{"formula": "SrTaN2", "sg": "R-3m", "xc": "RPA@r2SCAN", "remark": "doubtful: it includes the strain energy of another functional's geometry", "enthalpy of formation [eV per atom]": -1.10}
{"formula": "LaCoGe3", "sg": "I4mm, No. 107", "xc": "MS1", "remark": "doubtful: it includes the strain energy of another functional's geometry", "enthalpy of formation [eV per atom]": -0.66}